At the DFT (PBEsol) level, C₂Ta₂Zr (space group R-3m, rhombohedral) shows a volume of 13 Å3/atom.